- RuCp2 adsorbed on α-cristobalite SiO2(101) with 4.9 Si-CH3 per nm², associative (non-dissociative) adsorption at 0.61 nm⁻²: r2SCAN+rVV10 (remark: not checked against measurements) adsorption energy, negative when adsorption is favourable -0.56 eV
- Mo(CO)₆ adsorbed on the clean NiAl(110) surface, associative (non-dissociative) adsorption at 1.08 nm⁻²: r2SCAN+rVV10 (remark: this method missed its lab check; at best metastable, as a reacted form is lower in r2SCAN+rVV10) adsorption energy, negative when adsorption is favourable -1.02 eV
- CH3Br adsorbed on Si-terminated C54-TiSi2(111): RPBE//rev-vdW-DF2 (remark: the same calculation in rev-vdW-DF2 missed its lab check) surface binding energy of the adsorbate, E_b (negative if bound) 0.19 eV, formation energy relative to CH₄(g), HBr(g) and H₂(g) 1.03 eV
- MoCl₅ at the mono-H-terminated Si(111) surface, one H per topmost Si, associative (non-dissociative) adsorption at 0.87 nm⁻²: r2SCAN+rVV10 (remark: not checked against measurements; the gap nearly closes, so it's sensitive to the cell and method) adsorption energy, negative when adsorption is favourable -0.50 eV
- SiMe2Cl2 adsorbed on hydroxylated monoclinic ZrO2(-111), with 4.5 bridging OH per nm², associative (non-dissociative) adsorption at 0.75 nm⁻²: r2SCAN+rVV10 (remark: not checked against measurements; partly dissociated, with a bond stretched by over 18%; at best metastable, as a reacted form is lower in r2SCAN+rVV10; a bond of the surface opens) adsorption energy, negative when adsorption is favourable -0.94 eV
- BH₃ adsorbed on the clean Mo(110) surface, associative (non-dissociative) adsorption at 0.89 nm⁻²: rev-vdW-DF2 (remark: the same calculation in r2SCAN+rVV10 missed its lab check; counts from the monomer, though the vapour can be largely dimers) adsorption energy, negative when adsorption is favourable -2.97 eV
- CuI adsorbed on Al-terminated θ-CuAl2(001): r2SCAN+rVV10//rev-vdW-DF2 (remark: the same calculation in rev-vdW-DF2 missed its lab check) surface binding energy of the adsorbate, E_b (negative if bound) -3.51 eV, formation energy (reference species: Cu(s), HI(g), H₂(g)) -1.50 eV
- SiH₃CH₂CHCH₂* on Co/Si-terminated CoSi(100): RPBE//rev-vdW-DF2 (remark: the same calculation in rev-vdW-DF2 missed its lab check; some starts fell apart, so it may be short-lived) surface binding energy of the adsorbate, E_b (negative if bound) -1.02 eV, formation energy relative to CH₄(g), SiH₄(g) and H₂(g) 2.35 eV
- CH₃CH(CH₃)CHC(CH₃)CH₃ on the (10-11) surface of ruthenium: r2SCAN+rVV10//rev-vdW-DF2 (remark: the same calculation in rev-vdW-DF2 missed its lab check) surface binding energy of the adsorbate, E_b (negative if bound) -1.87 eV, ΔE_form (ref. CH₄(g) and H₂(g)) 3.87 eV
- acetylacetone (enol) adsorbed on bare TiN(100), coverage 0.86 per nm², intact: RPA@PBEsol//r2SCAN+rVV10 (remark: not checked against measurements) adsorption energy, negative when adsorption is favourable -1.72 eV
- trisilylamine adsorbed on a free monolayer of MoS2, with one top S in 16 missing, associative (non-dissociative) adsorption at 0.72 nm⁻²: ωB97M-V//r2SCAN+rVV10 (remark: not checked against measurements) adsorption energy, negative when adsorption is favourable -0.65 eV
- HfCl₄ on GaN(10-10) where each outermost Ga holds one NH₂ and each outermost N holds one H, associative (non-dissociative) adsorption at 1.01 nm⁻²: RPBE-D3//r2SCAN+rVV10 (remark: not checked against measurements) adsorption energy, negative when adsorption is favourable -2.18 eV
- SiCl-precovered (5.4 nm⁻²), Si-terminated CoSi₂(111) with adsorbed SiH₃Cl, cell cross-section 1.12 nm^2: r2SCAN+rVV10//rev-vdW-DF2 (remark: the same calculation in rev-vdW-DF2 missed its lab check on clean surfaces) surface binding energy of the adsorbate, E_b (negative if bound) -0.40 eV, ΔE_ads relative to the clean surface (positive = weaker adsorption) -0.11 eV
- N₂ adsorbate on a free graphene layer, associative (non-dissociative) adsorption at 0.77 nm⁻²: rev-vdW-DF2//r2SCAN+rVV10 adsorption energy, negative when adsorption is favourable -0.11 eV
- O₃ on amorphous Al₂O₃ with 7.2 OH/nm², associative (non-dissociative) adsorption at 0.90 nm⁻²: rev-vdW-DF2//r2SCAN+rVV10 (remark: not checked against measurements; one small patch, and a learned potential made the glass; the surface is metastable, as it has a lower form) adsorption energy, negative when adsorption is favourable -0.50 eV
- BuSH adsorbed on bare RuO2(110), associative (non-dissociative) adsorption at 0.85 nm⁻²: r2SCAN+rVV10 in VASP (remark: this method missed its lab check; may be in another magnetic state; the slab's magnetism is unchecked; the slab's magnetism is probably much exaggerated; at best metastable, as a reacted form is lower in r2SCAN+rVV10) adsorption energy, negative when adsorption is favourable -1.28 eV
- atomic Br adsorbed on bare cubic TaN(100), distorted, areal density of adsorbates: 0.65 nm⁻²: rev-vdW-DF2 (remark: the same calculation in r2SCAN+rVV10 missed its lab check; the thin slab distorts; the surface is metastable, as it has a lower form) adsorption energy, negative when adsorption is favourable -3.85 eV, E(adsorbate/surface) − E(surface) − ½E(Br₂) -2.61 eV
- benzene adsorbed on Si0.5Ge0.5(100)-(2×1), with one H on each dimer atom, associative (non-dissociative) adsorption at 0.82 nm⁻²: ωB97M-V//r2SCAN+rVV10 (remark: not checked against measurements; one random arrangement of the alloy) adsorption energy, negative when adsorption is favourable -0.35 eV
- hydroxylated β-Ga₂O₃(010) (5.8 terminal + 5.8 bridging OH per nm²) with adsorbed N₂O, associative (non-dissociative) adsorption at 0.73 nm⁻²: r2SCAN+rVV10 (remark: not checked against measurements) adsorption energy, negative when adsorption is favourable -0.41 eV
- atomic H adsorbed on Pt(111), with a quarter layer of O in fcc hollows (2×2), areal density of adsorbates: 0.94 nm⁻²: RPBE (remark: not checked against measurements) adsorption energy, negative when adsorption is favourable -2.51 eV, E(adsorbate/surface) − E(surface) − ½E(H₂) -0.22 eV
- ZrI4 adsorbed on Si-terminated ZrSi2(021) (axes c < a < b): r2SCAN+rVV10//rev-vdW-DF2 (remark: the same calculation in rev-vdW-DF2 missed its lab check; some starts fell apart, so it may be short-lived) surface binding energy of the adsorbate, E_b (negative if bound) -2.35 eV, formation energy (reference species: Zr(s), HI(g), H₂(g)) -7.81 eV
- N2H4 adsorbed on bare Rh(111), coverage 1.01 per nm², intact: RPBE (remark: the same calculation in r2SCAN+rVV10 missed its lab check) adsorption energy, negative when adsorption is favourable -0.66 eV
- AlMe3 adsorbed on bare WC(0001), ending in W, associative (non-dissociative) adsorption at 1.14 nm⁻²: vdW-DF2 (remark: the same calculation in r2SCAN+rVV10 missed its lab check; counts from the monomer, though the vapour can be largely dimers; at best metastable, as a reacted form is lower in r2SCAN+rVV10) adsorption energy, negative when adsorption is favourable -1.02 eV
- (CH3)3CNH2 adsorbed on Cu(111): RPBE//rev-vdW-DF2 (remark: the same calculation in rev-vdW-DF2 missed its lab check) surface binding energy of the adsorbate, E_b (negative if bound) 0.03 eV, formation energy relative to CH₄(g), NH₃(g) and H₂(g) 3.35 eV
- pyridine adsorbed on hydroxylated wurtzite ZnO(10-10), with 3.0 terminal OH, 3.0 bridging OH and 3.0 H2O per nm², coverage 0.75 per nm², intact: r2SCAN+rVV10 (remark: not checked against measurements) adsorption energy, negative when adsorption is favourable -0.64 eV
- HfCl4 adsorbed on AlN(10-10), with one OH on each top Al and one H on each top N, coverage 1.08 per nm², intact: rev-vdW-DF2//r2SCAN+rVV10 (remark: not checked against measurements; the surface is metastable, as it has a lower form) adsorption energy, negative when adsorption is favourable -2.06 eV
- NiCp(NO) adsorbed on Ni(111): RPBE//rev-vdW-DF2 (remark: the same calculation in rev-vdW-DF2 missed its lab check) surface binding energy of the adsorbate, E_b (negative if bound) -0.56 eV, formation energy relative to Ni(s), CH₄(g), NH₃(g), H₂O(g) and H₂(g) 9.04 eV
- MgCp2 adsorbed on bare anatase TiO2(101), coverage 0.86 per nm², intact: r2SCAN+rVV10 (remark: not checked against measurements; partly dissociated, with a bond stretched by over 18%) adsorption energy, negative when adsorption is favourable -1.27 eV
- Pt(MeCp)(CH3)3 adsorbed on Si-terminated PtSi(011) (axes b < a < c): RPBE//rev-vdW-DF2 (remark: the same calculation in rev-vdW-DF2 missed its lab check) surface binding energy of the adsorbate, E_b (negative if bound) 0.07 eV, formation energy (reference species: Pt(s), CH₄(g), H₂(g)) 10.81 eV
- SiI₄ on amorphous HfO₂ with 6.7 OH/nm², associative (non-dissociative) adsorption at 0.84 nm⁻²: ωB97M-V//r2SCAN+rVV10 (remark: not checked against measurements; one small patch, and a learned potential made the glass; at best metastable, as a reacted form is lower in r2SCAN+rVV10) adsorption energy, negative when adsorption is favourable -1.68 eV
- H₂ on amorphous InGaZnO₄ with 6.9 OH/nm², associative (non-dissociative) adsorption at 0.86 nm⁻²: ωB97M-V//r2SCAN+rVV10 (remark: not checked against measurements; one small patch, and a learned potential made the glass; the surface is metastable, as it has a lower form) adsorption energy, negative when adsorption is favourable -0.15 eV
- SiI₃N(CH₃)₂ adsorbed on the (110) facet of tetragonal-phase MoSi₂ terminated by molybdenum and silicon: RPBE//rev-vdW-DF2 (remark: the same calculation in rev-vdW-DF2 missed its lab check) surface binding energy of the adsorbate, E_b (negative if bound) -1.06 eV, E_form relative to CH₄, NH₃, SiH₄, HI and H₂ gases -0.84 eV